Simulation summary

- PbCdSn2Te4 [C2/m], (010) surface, 11.1 Å film: PET-OMat-S (machine-learned potential) surface energy γ 0.22 J m-2
- Y6RhZn5 [Cmmm], (010) surface, 7.4 Å film: MACE-MPA-0 (machine-learned potential) surface energy γ 0.94 J m-2
- Au2Ag3 [R-3m], (0001) surface, 11.8 Å film: DFT-HSE06 (remark: doubtful: it includes the strain energy of another functional's geometry) surface energy γ 0.82 J m-2
- BaZnTiSe4 [P4/nbm], (100) surface, 12.2 Å film: MACE-MPA-0 (machine-learned potential) surface energy γ 0.18 J m-2
- CdSn4Te5(1 0 0) [I4/mmm], 8.8 Å film: DFT-PBEsol surface energy γ 0.29 J m-2
- Rb2HgGeSe4(1 0 0) [I-4], 7.7 Å film: DFT-PBEsol surface energy γ 0.18 J m-2
- Rh3CuGa4(1 0 0) [I4/mmm], 10.1 Å film: DFT-PBEsol surface energy γ 1.46 J m-2
- MnAl5(10-10) [P-62m], 8.1 Å film: PET-OMat-S (machine-learned potential) surface energy γ 1.19 J m-2
- RbSnCl3(1 0 0) [P21/m], 10.9 Å film: rSCAN (remark: doubtful: it includes the strain energy of another functional's geometry) surface energy γ 0.11 J m-2
- AlB2-type ScZn2(11-20), 4.3 Å film: DFT-PBEsol surface energy γ 1.54 J m-2
- Al2SbBi(1 1 0) [I-42d], 13.3 Å film: sX-LDA (remark: doubtful: it includes the strain energy of another functional's geometry) surface energy γ 0.63 J m-2
- LaSnSe [I4/mmm], (100) surface, 8.4 Å film: DFT-HSE06 (remark: doubtful: it includes the strain energy of another functional's geometry) surface energy γ 0.80 J m-2
- anti-post-perovskite V3PN(1 1 0), 11.7 Å film: HISS (remark: doubtful: it includes the strain energy of another functional's geometry) surface energy γ 2.34 J m-2
- ZrTiC(0 0 1) [C2/m], 10.8 Å film: DFT-r2SCAN surface energy γ 2.42 J m-2
- plattnerite (PbO2), (1 1 0) surface, 14.1 Å film: r²SCAN+rVV10 (remark: doubtful: it includes the strain energy of another functional's geometry) surface energy γ 1.04 J m-2
- HfZr2TiN4(1 1 0) [P4mm], 6.7 Å film: r²SCAN+SOC (remark: doubtful: it includes the strain energy of another functional's geometry) surface energy γ 1.51 J m-2